We ran r²SCAN on Sc4SeS4 (C222_1, orthorhombic) and found that its ΔHf is -2.1 eV per atom.